r2SCAN run on LiNiPtGa4 [P4/mmm], neutral Li vacancy finished: energy of a vacancy of the least electronegative element = 1.03 eV, change of the net moment by a vacancy = 0.00 μB